DFT results

We ran optB88-vdW//rev-vdW-DF2 on H transfer to the surface (SiH4* → SiH3* + H*) on the Si-terminated (112) slab of tetragonal MoSi2 with a preadsorbed F layer of 9.7 atoms nm⁻² (1.24 nm² cell) (remark: not checked against measurements; the surface itself rearranges; may include a further rebuilding of the surface) and found that its reaction energy (each species adsorbed separately) is 0.13 eV.

When the reaction AsH3(g) + CH3* → AsH2* + CH4(g) (exchange with a surface group; the molecule's H atom bonds to the surface group's C atom, and the rest of the molecule stays on the surface) at a surface Al atom on otherwise uncovered (110) surface of AlAs (a neighbouring As bears H, 1.36 nm² cell) is calculated with rev-vdW-DF2//r2SCAN+rVV10 (remark: not checked against measurements), the reaction energy (from the separated reactants to the separated products) is -0.74 eV and the reaction energy (from the separated reactants to the adsorbed products, before desorption) is -0.94 eV.

When conversion of the ring species cyclo[CH2CH2CH2CH2CH2CH2CHCH]* to cyclo[CH2CH2CH2CHCH2CH2CHCH]* with release of H* onto Rh(100) is calculated with RPBE//rev-vdW-DF2 (remark: not checked against measurements), the reaction energy (each species adsorbed separately) is 0.81 eV.

When the reaction Si-H + NH3 → Si-NH2 + H2 of one molecule with one Si-H bond in Si52N56H16 supercell representing Si-rich amorphous SiN:H with 13 at% H (mean over 3 typical bonds) is calculated with r2SCAN+rVV10 (remark: this method missed its lab check on reaction energies; the glass is a bond-switching model), the reaction energy (from the free gas and the empty glass, with the by-product removed to the gas, negative if favourable) is -0.41 eV.

We ran rev-vdW-DF2 on CH2NH* → CH2* + NH* on Al/Ru-terminated RuAl(110) (remark: not checked against measurements) and found that its reaction energy (each species adsorbed separately) is -0.40 eV.

When the surface step H2* + Cl* → HCl* + H* over Al-terminated Ni2Al3(10-11) is calculated with RPBE//rev-vdW-DF2 (remark: not checked against measurements), the reaction energy (each species adsorbed separately) is 1.41 eV.

We ran rev-vdW-DF2 on the reaction Hf(NH3)Br* → Hf(NH2)Br* + H* on Hf/N-terminated HfN(100) (remark: this method puts whole depositions too far uphill) and found that its reaction energy (each species adsorbed separately) is -1.80 eV.

We ran optB88-vdW//rev-vdW-DF2 on the reaction CH3CH2CH2* → CH3CHCH2* + H* on Si/Ti-terminated Ti5Si3(0001) (remark: not checked against measurements; the program warned about an electronic state) and found that its reaction energy (each species adsorbed separately) is -0.68 eV.

We ran RPBE//rev-vdW-DF2 on the reaction SiH2* → SiH* + H* on Ir(100) (remark: not checked against measurements) and found that its reaction energy (each species adsorbed separately) is -1.64 eV.

We ran r2SCAN+rVV10 on the reaction Si-O + CH3OH → Si-OCH3 + H-O of one molecule with one Si-O bond in amorphous SiOCN containing 11 atomic percent hydrogen (modeled as Si40O40N18C10H14) (at one 1.62 Å bond picked as typical, with the attacked Si bonded to 2 O and 2 N, and the leaving O to 2 Si at an angle of 130° to the bond) (remark: this method missed its lab check on reaction energies; the glass is a bond-switching model) and found that its reaction energy (from the free gas and the empty glass, negative if favourable) is 1.14 eV.

We ran rev-vdW-DF2 on the formation of C2H6* and Zn* from Zn(C2H5)* and H* on Pt(111) (remark: this method puts whole depositions too far uphill) and found that its reaction energy (each species adsorbed separately) is -0.15 eV.

When the reaction O-Ga(NMe2)2* + NH3 → O-Ga(NH2)(NMe2)* + HNMe2 (co-reactant's ligand exchange; following O-H* + Ga(NMe2)3 → O-Ga(NMe2)2* + HNMe2; the grafted Ga is bonded to one O and one OH of the surface) on α-cristobalite SiO2(101) with a single-silanol density of 4.9 nm⁻² (1.63 nm² cell) is calculated with rev-vdW-DF2//r2SCAN+rVV10 (remark: not checked against measurements), the reaction energy (from the separated reactants to the separated products) is 0.50 eV, the reaction energy (from the separated reactants to the separated products, at the best site found) is 0.04 eV, the reaction energy (from the separated reactants to the adsorbed products, before desorption) is -0.83 eV and the desorption energy of the gaseous product is 1.34 eV.

We ran RPBE//rev-vdW-DF2 on the reaction Ta(NH)I3* → TaNI3* + H* on N-terminated ε-TaN(10-11) (remark: this method puts whole depositions too far uphill; a pose with a barely broken bond is lower) and found that its reaction energy (each species adsorbed separately) is -1.75 eV.

We ran PBE0-D3(BJ) on r2SCAN+rVV10 geometries on the reaction Sc-O + HF → Sc-F + H-O of one molecule with one Sc-O bond in Sc2O3 in non-crystalline form (at one 2.04 Å bond picked as typical, with the attacked Sc bonded to 5 O, and the leaving O to 4 Sc at angles of 88°, 89° and 134° to the bond) (remark: the same calculation in r2SCAN+rVV10 missed its lab check on reaction energies; a learned potential made the glass; other bonds change too; the search is unsure in glasses with a metal; the molecule falls apart with no barrier; the attacked bond doesn't fully break) and found that its reaction energy (from the free gas and the empty glass, negative if favourable) is -0.76 eV.

We ran HSE06-D3(BJ)//r2SCAN+rVV10 on the etch step (*Cl)3(*O)(*OH)ZrCl → the surface without it + ZrCl4(g) (ZrCl4 leaving; once the site has reacted with 4 HCl) on bare monoclinic ZrO2(001) (1.07 nm² cell) (remark: not checked against measurements; the surface is metastable, as it has a lower form) and found that its reaction energy (to the separated products) is 3.03 eV.

We ran r2SCAN+rVV10 on the reaction P=O + HCl → P(Cl)-OH of one molecule with one P=O bond in borophosphosilicate glass (BPSG) with 3 B and 2 P atoms per 14 Si atoms (Si28B6P4O75 cell) (at one 1.45 Å bond picked for a low transition state, with the attacked P bonded to 4 O, and the double bond's O to 1 P) (remark: this method missed its lab check on reaction energies; the glass is a bond-switching model) and found that its reaction energy (from the free gas and the empty glass, negative if favourable) is 0.29 eV.